Computed values

Calculations on NaSr2MgRe2O9 in P4/mmm with r²SCAN, intrinsic part, bands filled at 300 K yield a spin Hall conductivity in r2SCAN with the spin along its own flow of 36 ħ/e S/cm and a spin Hall conductivity in r2SCAN of -42 ħ/e S/cm. With r²SCAN, intrinsic part, bands filled at 300 K, we obtain for Hf3Ta7C6 in R-3m a spin Hall conductivity in r2SCAN with the spin along its own flow of 32 ħ/e S/cm and a spin Hall conductivity in r2SCAN of -1026 ħ/e S/cm. With r²SCAN, intrinsic part, bands filled at 300 K, we obtain for Hf4Ta5C6 in Cm a spin Hall conductivity in r2SCAN with the spin along its own flow of 187 ħ/e S/cm and a spin Hall conductivity in r2SCAN of -1036 ħ/e S/cm.